Simulation summary

Crystal; Space group; Case; Functional; Remark; Volume [Å³/atom]
CdPbF6; R-3; at 6 GPa; mBEEF; -; 14
tetragonal intermetallic TaNi6Cd; #123; ε_biax = -1% in the (001) plane; GGA-PBEsol; -; 12
orthorhombic TiSiGe; #43; ε_[100] = +1%, uniaxial; GGA-PBEsol; -; 15
Cd5ZnS4TeSe; Pm; -; Stillinger-Weber (force field); -; 26
tetragonal intermetallic Mg4Sc6HfZr; #139; ε_biax = -1% in the (001) plane; HISS; -; 24
trigonal calcium manganese iodide Ca2MnI6; #162; -; rev-vdW-DF2; -; 38
rhombohedral CdPbSTe; #160; at 0.5 GPa; GGA-PBEsol; -; 26
monoclinic intermetallic NiTaNb2W4; #12; ε_biax = -3% in the (001) plane; PET-OMAD-S (machine-learned potential); -; 15
monoclinic Bi2SbS2; #12; ε_biax = +4.5% in the (001) plane; r²SCAN; -; 31
rhombohedral intermetallic Ta7Ag6; #166; -; PET-OMAD-S (machine-learned potential); -; 17
Ruddlesden–Popper V2Sr3O7; #139; at 4.5 GPa; r²SCAN; -; 12
Sr2FeNbO6; C2/m; -; HSE; not the ground state; 12